DFT results

rhombohedral V2Cr3Ru (space group R-3m, rhombohedral) by MACE-MPA-0 (machine-learned potential) -> C44 77.55 GPa, Poisson's ratio (Voigt–Reuss–Hill average) 0.335, polycrystalline longitudinal sound velocity 6.071 km s⁻¹, transverse elastic wave velocity in the polycrystal 3.022 km s⁻¹, Debye characteristic temperature from elastic data 430.1 K
beta1-Ni3Si, -1% (110) biaxial strain by AM05 -> cell volume per atom 10.2 A^3/atom
trigonal CaMgPd2Si2 (space group P-3m1, trigonal), uniaxially strained by +1% along [11-20], zero transverse strain by r2SCAN -> near-Fermi-level density of states (DOS, window half-width ≈ 0.2 eV) 0.393 states/eV per atom, ΔE vs. the undeformed cell 1.133 meV atom⁻¹, uniaxial stress σ (positive in tension) 1.864 GPa
orthorhombic CaPd5AlGa (space group Cmmm, orthorhombic) by LDA -> near-Fermi-level density of states (DOS, window half-width ≈ 0.4 eV) 0.346 states/eV per atom